Q: What does r2SCAN+D3(BJ) give for tetragonal P3Se3O2 in I4/mmm?
A: The density of states within about 0.4 eV of the Fermi energy is 0.137 states/eV per atom.